Computed values

r²SCAN predicts that Ir₃MgCa₂Ge₄ in P4̄m2 has a formation enthalpy of -0.6 eV atom⁻¹.

r²SCAN+rVV10 gives Lu₂EuTe₄ in P2/m a formation enthalpy of -1.7 eV atom⁻¹.

r²SCAN+U gives BaBiCoO4 in P-1 a formation enthalpy of -1.8 eV atom⁻¹.

r²SCAN gives Cu₂Sr₂AsP in P6̄m2 a formation enthalpy of -0.9 eV atom⁻¹.

r²SCAN+rVV10 gives C₇H₈Br₃N in P2₁/c a formation enthalpy of -0.1 eV atom⁻¹.

r²SCAN predicts that Pd₆Te in R3̄m has a formation enthalpy of -0.1 eV atom⁻¹.

r²SCAN gives Ba2Cu2Ga in Immm a formation enthalpy of -0.2 eV atom⁻¹.

r²SCAN+U+rVV10 predicts that VMg₅I₁₂ in C2/m has a formation enthalpy of -1.1 eV atom⁻¹.

r²SCAN predicts that Rb2KVH6 in Fm-3m has a formation enthalpy of -0.2 eV atom⁻¹.

r²SCAN+rVV10 gives Rb₂TeSe in Pnma a formation enthalpy of -1.1 eV atom⁻¹.

r²SCAN gives AlK₂CsO₃ in C2/m a formation enthalpy of -2.1 eV atom⁻¹.

r²SCAN predicts that Cm₂PoO₂ in I4/mmm has a formation enthalpy of -3.0 eV atom⁻¹.